1. osmium adatom on rhodium (100): transition-state theory on PBEsol with r2SCAN+rVV10's prefactor (remark: the same calculation in r2SCAN+rVV10 missed its lab check on barriers; the prefactor is assumed, and may be tenfold off) per-path rate constant for adatom exchange with a surface atom at 25 °C 1.9 s⁻¹, per-path rate constant for adatom exchange with a surface atom at 100 °C 510 s⁻¹, per-path rate constant for adatom exchange with a surface atom at 250 °C 310000 s⁻¹, per-path rate constant for adatom exchange with a surface atom at 400 °C 1.1e+07 s⁻¹
2. Mo$_{2}$C (dimolybdenum carbide) (Pbcn, orthorhombic), vacancy-mediated migration of Si, substituting for Mo, with an Mo vacancy partner, cell setting a < c < b: DFT (r2SCAN) Bader charge on Si in the most stable configuration 0.79 e, magnetic moment of the silicon atom in the minimum-energy configuration 0 Bohr magnetons, ΔV$_{rel}$ (ground state) -4.0 Å3, shortest Si–C interatomic distance in the most stable configuration 1.92 Å, shortest Si–Mo interatomic distance in the most stable configuration 2.43 Å
3. (100) surface of MgO, initially bare, where 0.7 O per nm² are each replaced by 2 Cl, recoil ejection of Mg from the surface, Mg launched straight out along the surface normal, E$_{recoil}$ = 12.66 eV, 4×Mg-O + 1×Mg-Cl bonds, 2.45 Å under the highest atom, A = 1.41 nm², T = 0 K, one run: r2SCAN molecular dynamics magnesium height increase Δh at 5.43 fs 0.54 Å, magnesium height increase Δh at 11.16 fs 1.08 Å, magnesium height increase Δh at 16.38 fs 1.52 Å, magnesium height increase Δh at 23.49 fs 2.05 Å, magnesium height increase Δh at 32.1 fs 2.58 Å, magnesium height increase Δh at 40.68 fs 3.01 Å
4. bare Pt(111), Cl atom (bonded to Si, and to Pt of the surface) of intact adsorbed SiMe3Cl, coverage 0.94 per nm²: RPBE ΔSCF on r2SCAN+rVV10 geometries (remark: not checked against measurements; at best metastable, as a reacted form is lower) core-level Cl 2p3/2 binding-energy shift (relative to Cl bonded to Si in gaseous SiMe3Cl, after adding the adsorbate-free surface's work function) -0.79 eV
5. clean (0001) surface of hexagonal La$_{2}$O$_{3}$, C atom (bonded to N and 2 C, and to La of the surface) of intact adsorbed aniline, adsorbate coverage of 0.83 per nm²: r2SCAN on r2SCAN+rVV10 geometries (remark: a little less sure, as it converged slowly) Bader charge of C with the core hole (hole charge included) -0.82 e, gain in QTAIM electron population of the adsorbate due to the core hole (exaggerates the charge transfer) 0.16
6. HfN (hafnium nitride) (Fm$\bar{3}$m, cubic), vacancy-mediated migration of Sn, replacing nitrogen, with a nitrogen-site vacancy as its partner: RPBE on r2SCAN geometries (remark: the same calculation in r2SCAN missed its lab check) activation energy for diffusion with a frozen-in vacancy concentration 2.48 eV
7. bare amorphous Al$_{2}$O$_{3}$ substrate, Cl atom (bonded to Zr; 1.7 Å above the adsorbate-free surface's top heavy atom) of intact adsorbed ZrCl4, adsorbate coverage of 0.90 per nm²: r2SCAN ΔSCF on r2SCAN+rVV10 geometries (remark: not checked against measurements; one small patch, and a learned potential made the glass; at best metastable, as a reacted form is lower) Cl 2p3/2 binding energy minus that of Cl bonded to Zr in gaseous ZrCl$_{4}$ -1.30 eV, Cl 2p3/2 BE shift, initial-state part (reference: Cl bonded to Zr in gas-phase ZrCl$_{4}$) -0.40 eV, Cl 2p3/2 core-level shift minus its initial-state part, relative to Cl bonded to Zr in gas-phase ZrCl$_{4}$ -0.90 eV
8. zinc blende GaN with Be on 8.33% of the cation sites and Hf on 8.33% of the cation sites, stress-free, one quasi-random Ga40Be4Hf4N48 cell: DFT-LDA (remark: the same calculation in HSE06 missed its lab check) theoretical bandgap energy (counting any defect levels) 2.1 eV
9. I-covered Al(100) at a coverage of 0.8 I atoms/nm², starting from the clean surface, reaction 1/2 I2(g) → I(surface), 1.27 nm² supercell: RPBE//r2SCAN+rVV10 (remark: r2SCAN+rVV10 missed its lab check) average reaction energy from zero to this coverage -0.99 eV
10. Pb-substituted perovskite SrTiO$_{3}$ (6 Pb on Sr sites per 8 formula units), 1 SQS cell, unstressed, sp. gr. P4mm, a$_{pc}$ ≤ b$_{pc}$ ≤ c$_{pc}$: PBEsol on r2SCAN+rVV10 geometries (remark: this method missed its lab check) ion-clamped dielectric constant in the a direction 7.09, ε$_{∞}$ along b 7.09, ε$_{∞}$ (E ∥ c) 6.50
11. single W atom adsorbed at a close-packed step of Ta(110): transition-state theory on r2SCAN+rVV10 with PBEsol's prefactor (remark: this method missed its lab check on barriers; the program warned about an electronic state; the slab's magnetism may be an artefact) jump rate per path over the step edge to the lower terrace at 25 °C 4.7e-30 s⁻¹, jump rate per path over the step edge to the lower terrace at 100 °C 1.1e-21 s⁻¹, jump rate per path over the step edge to the lower terrace at 250 °C 4e-12 s⁻¹, jump rate per path over the step edge to the lower terrace at 400 °C 7.9e-07 s⁻¹
12. beta-gallium oxide (C2/m, monoclinic), complex of Ca replacing Ga and a Ga monovacancy, 4-fold O-coordinated Ga site (mean distance 1.84 Å) and 4-fold O-coordinated Ga site (mean distance 1.84 Å), total magnetic moment 3 μB for q = +3 and 4 μB for q = +2: DFT (r2SCAN) (remark: it has rearranged away from the named sites; the same atoms are lower as another defect; the spin is unsure; one charge is never the lowest (negative U); one vibration describes it poorly; one charge would lose its carrier to a band; such values missed their lab check) energy of the effective phonon mode at charge +3, 1D configuration coordinate for the +3/+2 transition 79 meV, energy of the effective phonon mode at charge +2, 1D configuration coordinate for the +3/+2 transition 27 meV